Formula  Symmetry  Theory  Calculated bandgap [eV]
tetragonal Al₄MnCdSe₈  P-4, #81  DFT-HSE06  3.18
monoclinic Cu₂FrCl₆  C2/m, #12  r2SCAN+rVV10  0.20
α'-Sr₂SiO₄  -  GW (G0W0 from r2SCAN)  7.41
triclinic MoSn₂CsF₈  P-1, #2  DFT-HSE06  3.35
K2Zr(IO3)6  R-3  DFT-r2SCAN  3.86
rhombohedral Pu₃Tl₂LiO₁₂  R-3m, #166  DFT-HSE06  2.32
tetragonal CuTe  P4/nmm, #129  DFT-HSE06  0.00
tetragonal Mg₂YGeN  P4/mmm, #123  DFT-HSE06  0.00